Computed values

| Crystal | Symmetry | Theory | Remark | Result |
|---|---|---|---|---|
| Ca(BH4)2 | No. 84 | r²SCAN | - | spontaneous polarization 0.0 μC/cm2 |
| CuZnCoF6 | C2/c | r2SCAN+U | without LO-TO splitting | highest Γ-point phonon frequency 498 cm⁻¹ |
| C8H4N2O2 | No. 14 | r2SCAN+rVV10 | - | average self-force constant of C 809 N/m; average self-force constant of H 229 N/m; average self-force constant of O 492 N/m; average self-force constant of N 611 N/m |
| BaSrTeSe | R3m | r2SCAN and r2SCAN+rVV10 | - | static dielectric constant 11 |